Calculated properties

* Ca3MgO4 [P4/mmm]: r²SCAN+rVV10 formation energy -3.13 eV per atom
* HfTi₅C₂N₂ [C2, no. 5]: r2SCAN formation energy -1.21 eV per atom
* Pt₇Ni [P2/m, no. 10]: PBEsol formation energy -0.02 eV per atom
* Fe₂CoPt₃Ni₂ [Cmmm, no. 65]: PBEsol formation energy -0.16 eV per atom
* Sr₂TaSnO₆ [P4/mmm, no. 123]: PBE formation energy -2.48 eV per atom
* Ru₃Ga₄ [C2/m, no. 12]: PET-MAD-S 1.6 (machine-learned potential) formation energy -0.04 eV per atom
* PbGa [I4̄m2, no. 119]: MACE-MPA-0 (machine-learned potential) formation energy 0.15 eV per atom
* TaNb₅N₆ [Pmm2, no. 25]: PBEsol formation energy -1.36 eV per atom
* BaCaTi₂O₆ [P4/mmm, no. 123]: r2SCAN formation energy -3.44 eV per atom
* La₃Ag [P6₃/mmc, no. 194]: PBE (remark: doubtful: it includes the strain energy of another functional's geometry) formation energy 0.03 eV per atom
* YInAl₂N₄ [R3m, no. 160]: PET-OMAD-S+D3(BJ) (machine-learned potential) formation energy -1.04 eV per atom
* Li13Al5 [P-3m1]: PET-OMAD-S (machine-learned potential) formation energy -0.12 eV per atom
* Zn2PbBi [Pm]: PBEsol formation energy 0.16 eV per atom
* CdSnO2 [P4mm]: rVV10 formation energy -1.12 eV per atom
* InNaS [Pma2, no. 28]: rVV10 formation energy -0.73 eV per atom
* HfZr₂TiO₈ [C222, no. 21]: r2SCAN (remark: doubtful: it includes the strain energy of another functional's geometry) formation energy -3.68 eV per atom
* Nb₂SSe₃ [P3m1, no. 156]: r²SCAN+rVV10 (remark: doubtful: it includes the strain energy of another functional's geometry) formation energy -1.01 eV per atom
* Pb₄SnS₅ [Immm, no. 71]: r2SCAN formation energy -0.62 eV per atom
* CoCu [P6̄m2, no. 187]: PBEsol formation energy 0.16 eV per atom
* zincblende SiGe: WC formation energy 0.02 eV per atom
* zircon-type calcium chromate: PBE (remark: doubtful: it includes the strain energy of another functional's geometry) formation energy -2.40 eV per atom; vs experiment: formation enthalpy = -1379 kJ/mol (tetragonal)
* ZrPtNi2Si4 [Pm]: SevenNet-l3i5 (machine-learned potential) (remark: doubtful: it relaxed to a cell whose proportions differ from the given one's by over 8%) formation energy -0.56 eV per atom
* WReS₂Se₂ [P3m1, no. 156]: LDA (remark: doubtful: it includes the strain energy of another functional's geometry) formation energy -0.56 eV per atom
* La2MnAl8 [P4/mmm]: MACE-MPA-0 (machine-learned potential) formation energy -0.28 eV per atom